{"compound": "beta-NaFeO2-type CdGeN2", "method": "DD-RSH-CAM with spin-orbit coupling", "calculated energy by which the lowest direct gap exceeds the band gap with the DD-RSH-CAM functional [eV]": 0.00}
{"compound": "ScBO3", "space_group": "C2/c", "method": "DD-RSH-CAM", "calculated energy by which the lowest direct gap exceeds the band gap with the DD-RSH-CAM functional [eV]": 0.06}
{"compound": "MgC20N2F28", "space_group": "P-1, No. 2", "method": "DD-RSH-CAM", "calculated energy by which the lowest direct gap exceeds the band gap with the DD-RSH-CAM functional [eV]": 0.04}
{"compound": "Au2SiTeS2", "space_group": "Fmmm, No. 69", "method": "DD-RSH-CAM with spin-orbit coupling", "calculated energy by which the lowest direct gap exceeds the band gap with the DD-RSH-CAM functional [eV]": 0.43}
{"compound": "AlSb", "space_group": "F-43m, No. 216", "method": "DD-RSH-CAM with spin-orbit coupling", "calculated energy by which the lowest direct gap exceeds the band gap with the DD-RSH-CAM functional [eV]": 0.63}
{"compound": "SrHf(BO3)2", "space_group": "R-3", "method": "DD-RSH-CAM with spin-orbit coupling", "calculated energy by which the lowest direct gap exceeds the band gap with the DD-RSH-CAM functional [eV]": 0.08}
{"compound": "ZnBeO2", "space_group": "I-42d, No. 122", "method": "DD-RSH-CAM with spin-orbit coupling", "calculated energy by which the lowest direct gap exceeds the band gap with the DD-RSH-CAM functional [eV]": 0.00}
{"compound": "AgHg2AlS4", "space_group": "I-42m, No. 121", "method": "DD-RSH-CAM with spin-orbit coupling", "calculated energy by which the lowest direct gap exceeds the band gap with the DD-RSH-CAM functional [eV]": 0.03}
{"compound": "Zr3GeO8", "space_group": "I-42m, No. 121", "method": "DD-RSH-CAM with spin-orbit coupling", "calculated energy by which the lowest direct gap exceeds the band gap with the DD-RSH-CAM functional [eV]": 0.20}
{"compound": "Mg2HgTe3", "space_group": "Cc, No. 9", "method": "DD-RSH-CAM with spin-orbit coupling", "calculated energy by which the lowest direct gap exceeds the band gap with the DD-RSH-CAM functional [eV]": 0.00}
{"compound": "ScIn3S6", "space_group": "R3, No. 146", "method": "DD-RSH-CAM with spin-orbit coupling", "calculated energy by which the lowest direct gap exceeds the band gap with the DD-RSH-CAM functional [eV]": 0.12}
{"compound": "Ga2GeO5", "space_group": "P-1, No. 2", "method": "DD-RSH-CAM with spin-orbit coupling", "calculated energy by which the lowest direct gap exceeds the band gap with the DD-RSH-CAM functional [eV]": 0.07}
{"compound": "Mg2ZnS3", "space_group": "Cmc2_1, No. 36", "method": "DD-RSH-CAM with spin-orbit coupling", "calculated energy by which the lowest direct gap exceeds the band gap with the DD-RSH-CAM functional [eV]": 0.00}
{"compound": "CdAlSbS", "space_group": "Pca2_1, No. 29", "method": "DD-RSH-CAM with spin-orbit coupling", "calculated energy by which the lowest direct gap exceeds the band gap with the DD-RSH-CAM functional [eV]": 0.00}
{"compound": "Ca4Bi2O9", "space_group": "P-3c1", "method": "DD-RSH-CAM with spin-orbit coupling", "calculated energy by which the lowest direct gap exceeds the band gap with the DD-RSH-CAM functional [eV]": 0.00}
{"compound": "K2ZrO3", "space_group": "Pnma", "method": "DD-RSH-CAM with spin-orbit coupling", "calculated energy by which the lowest direct gap exceeds the band gap with the DD-RSH-CAM functional [eV]": 0.00}
{"compound": "InS", "space_group": "Pnnm, No. 58", "method": "DD-RSH-CAM with spin-orbit coupling", "calculated energy by which the lowest direct gap exceeds the band gap with the DD-RSH-CAM functional [eV]": 0.34}
{"compound": "AgAlSiTe4", "space_group": "I-4", "method": "DD-RSH-CAM with spin-orbit coupling", "calculated energy by which the lowest direct gap exceeds the band gap with the DD-RSH-CAM functional [eV]": 0.74}
{"compound": "SrCa(O2)2", "space_group": "C2/m", "method": "DD-RSH-CAM with spin-orbit coupling", "calculated energy by which the lowest direct gap exceeds the band gap with the DD-RSH-CAM functional [eV]": 0.00}
{"compound": "HgGa2Se2", "space_group": "R-3m, No. 166", "method": "DD-RSH-CAM with spin-orbit coupling", "calculated energy by which the lowest direct gap exceeds the band gap with the DD-RSH-CAM functional [eV]": 0.12}
{"compound": "ordered Mg0.8Hg0.2S", "space_group": "R3m, No. 160", "method": "DD-RSH-CAM with spin-orbit coupling", "calculated energy by which the lowest direct gap exceeds the band gap with the DD-RSH-CAM functional [eV]": 0.00}
{"compound": "ordered Mg0.25Cd0.75Te", "space_group": "Amm2, No. 38", "method": "DD-RSH-CAM with spin-orbit coupling", "calculated energy by which the lowest direct gap exceeds the band gap with the DD-RSH-CAM functional [eV]": 0.00}
{"compound": "TiSnO4", "space_group": "P-421m", "method": "DD-RSH-CAM with spin-orbit coupling", "calculated energy by which the lowest direct gap exceeds the band gap with the DD-RSH-CAM functional [eV]": 0.00}
{"compound": "NaGaP", "space_group": "C2/m", "method": "DD-RSH-CAM with spin-orbit coupling", "calculated energy by which the lowest direct gap exceeds the band gap with the DD-RSH-CAM functional [eV]": 0.35}